compound & symmetry & system & method & remark & result \\
\hline
a-InGaZnO (In:Ga:Zn = 1:4:1) & - & O atom (bonded to 2 Ga and 1 Zn; 2.93 Å from the defect) at an O vacancy holding one H (charge +1; as H on metal; the missing O was bonded to 3 Ga; nearest metals Ga at 1.8 Å, Ga at 2.3 Å, Ga at 2.8 Å, Ga at 3.0 Å and Ga at 3.1 Å) & LAK on r2SCAN geometries & such values missed their lab check; a learned potential made the glass & oxygen-17 quadrupolar coupling C_Q 3.64 MHz \\
second transition state in the aqueous cleavage of the P-O bond of PO(OH)2-OSi(OH)3 (a cluster model of phosphosilicate glass) by HF with H3O⁺ & - & 3 further explicit waters, etchant at 1 mol/L, its parts already together, associative path; at this point: H transfer & ωB97M-V/SMD//B3LYP-D4 & - & P(central)–O(leaving) Wiberg index 0.63; IAO partial charge of the central P 2.27 e; q$_{IAO}$(leaving O) -1.00 e \\
cobalt disilicide (CoSi$_{2}$) & Fm$\bar{3}$m & fluorite-type structure, in shear on (001) along [110], other stresses relaxed & DFT (PBEsol) & past the first instability in r2SCAN & true shear stress at a shear strain of 31.5% 24.5 GPa; true shear stress at a shear strain of 35% 25.2 GPa; true shear stress at a shear strain of 38.5% 24.7 GPa \\
ruthenium aluminide (RuAl) & Pm$\bar{3}$m & freestanding nanowire (growth direction [110], diameter 1.52 nm), 58 atoms per repeat, as Al29Ru29 & RPBE on rescaled r2SCAN geometries & functionals differ widely on its moments & N(E$_{F}$) 0.837 states/(eV atom) \\
bixbyite In2O3 & Ia-3 & vacancy of In, charge -2, spin 1/2, on the In site with 6 O at a mean 2.19 Å, about C1 symmetry, nucleus: In with 6 O at 2.15 to 2.20 Å, 2.2 Å from the atom with the most spin & r2SCAN on HSE06 geometries & this charge is never the stable one; the isotropic part lacks core polarization & ¹¹⁵In isotropic hyperfine constant -171 MHz; axial component of the ¹¹⁵In hyperfine tensor, (A∥ − a$_{iso}$)/2 -0.56 MHz \\
Ti-alloyed polar Pca2₁ Hf$_{0.5}$Zr$_{0.5}$O$_{2}$ with Ti on 6.25% of cation sites & - & stress-free, one quasi-random Hf15Zr15Ti2O64 cell, single domain, axis 1 the long one and 3 along the polarization as counted from fluorite & DFT (PBEsol) & not checked against measurements & 33 component of the piezoelectric stress tensor e -1.67 C/m²; 31 component of the piezoelectric stress tensor e -2.27 C/m²; 32 component of the piezoelectric stress tensor e -1.94 C/m²; 15 component of the piezoelectric stress tensor e -0.42 C/m²; 24 component of the piezoelectric stress tensor e 0.73 C/m² \\
Si(111), with one H on each top Si atom & - & ordered monolayer of the alkyne C10H18 (Si-H* + R-C≡CH → Si-CH=CHR*, R = octyl), 5.21 molecules per nm², 2 per cell & BEEF-vdW on rev-vdW-DF2 geometries & not checked against measurements & per-molecule reaction energy ΔE$_{r}$ (from the uncoated surface and gaseous reactant, ΔE$_{r}$ < 0 favorable) -1.53 eV \\
a-SiO$_{2}$ (4.1 OH/nm²) & - & C atom (in C2H6HfO2; bonded to 3 H and O; 3.2 Å above the adsorbate-free surface's top heavy atom) of the adsorbed product of the step O-H* + O-Hf(OMe)3* → (O)2Hf(OMe)2* + MeOH (earlier: Hf(OMe)4 monomer binds at O-H and loses OMe as MeOH), coverage 0.69 per nm² & HSE06 ΔSCF on r2SCAN+rVV10 geometries & its lab check passed, but had no case like this; one small patch, and a learned potential made the glass; the surface is metastable, as it has a lower form; the product may have lower forms & C 1s BE (vs. E$_{vac}$ of the adsorbate-free surface, one-point calibration to experiment) 292.36 eV \\
gas-phase dissociation ZnH(NEt2) → ZnH + NEt2 & - & - & CCSD(T)//ωB97X-D3(BJ) & not checked against measurements & 0 K bond dissociation energy 3.34 eV \\
amorphous InGaZnO4 & - & O atom (bonded to 2 In and 1 Ga; 3.80 Å from the defect) at an O vacancy holding two H (charge +2; as one H on metal and a hydroxyl; the missing O was bonded to 3 In and 1 Zn; nearest metals In at 1.8 Å, Zn at 2.0 Å, In at 2.4 Å, In at 2.6 Å and Ga at 3.5 Å) & DFT (r2SCAN) & not checked against measurements; a learned potential made the glass; includes a lasting rearrangement of the glass; without the cell's charged background, about 0.2 eV higher per unit of positive charge; with the core hole its sign may differ & initial-state ΔBE(O 1s) vs. the O mean in the defect-free film -0.38 eV; change in the atom's initial-state O 1s binding energy on introducing the defect -0.05 eV \\
cyclo[C(CHC)CHCHCHCHCH](ads) + O(ads) → cyclo[C(CC)CHCHCHCHCH](ads) + OH(ads) on Mo(111) & - & - & harmonic transition-state theory on rev-vdW-DF2 & this method missed its lab check on barriers & log10 of the forward rate coefficient in s⁻¹ per surface site at 200 °C, for unit coverages of the reactants -0.8; log10 of the forward rate coefficient in s⁻¹ per surface site at 300 °C, for unit coverages of the reactants 1.7; log10 of the forward rate coefficient in s⁻¹ per surface site at 400 °C, for unit coverages of the reactants 3.5; base-10 logarithm of the per-site reverse rate constant in s⁻¹ at 300 °C and unit coverages 5.5 \\
m-HfO$_{2}$(001) on a-SiO$_{2}$ & - & O atom (bonded to 3 Hf at 2.04 to 2.13 Å; 2.6 Å from the defect's centre; 4.5 Å into the monoclinic HfO2 from the interface) at interstitial H (charge -1; 4.5 Å into the monoclinic HfO2 from the interface) in a stack & HSE06 ΔSCF & atoms' shifts narrowly missed their lab check; one small model of the interface & O 1s core-level shift relative to the mean binding energy inside the defect-free monoclinic HfO$_{2}$ -0.46 eV \\
amorphous In-Ga-Zn oxide (In:Ga:Zn = 4:1:1) & - & O vacancy holding one H (charge 0; as H on metal; the missing O was bonded to 3 In and 1 Ga; nearest metals In at 1.8 Å, In at 1.9 Å, In at 2.5 Å, In at 3.3 Å and In at 3.4 Å) & LAK on r2SCAN geometries & not checked against measurements; a learned potential made the glass; it may ionize in a larger cell; this form is never the stable one in HSE06 & standard deviation of the full EPR spectrum due to In, Ga and H hyperfine splittings 238.9 mT; standard deviation σ of the entire In, Ga and H hyperfine pattern in ESR after removing the nucleus with the largest contribution 156.1 mT; spin PR (fraction of the ~170-atom supercell) 0.055 \\
the gas-phase dissociative ionization e⁻ + Si(tBu)F3 → SiF3 + tBu⁺ + 2 e⁻ & - & - & r2SCAN-D4//ωB97X-D3(BJ) & not checked against measurements & thermodynamic threshold energy at 0 K 10.31 eV \\
MoCl5 adsorbed on Co(0001), with a full layer of H in fcc hollows & - & coverage 1.19 per nm², intact & r2SCAN+rVV10 & partly dissociated, with a bond stretched by over 18% & closest bonding distance of adsorbate Cl to surface Co 2.45 Å; largest-magnitude change in Mo-Cl bond length on adsorption (signed) 0.515 Å \\
a-Ga$_{2}$O$_{3}$ & - & O atom (bonded to 4 Ga; 2.97 Å from the defect) at an O vacancy (charge +2; the missing O was bonded to 3 Ga; nearest metals Ga at 2.3 Å, Ga at 2.4 Å, Ga at 2.7 Å, Ga at 3.0 Å and Ga at 3.3 Å) & HSE06 on r2SCAN geometries & such values missed their lab check; a learned potential made the glass; the sign means little, as η is near 1 & oxygen-17 quadrupolar coupling C_Q 3.85 MHz \\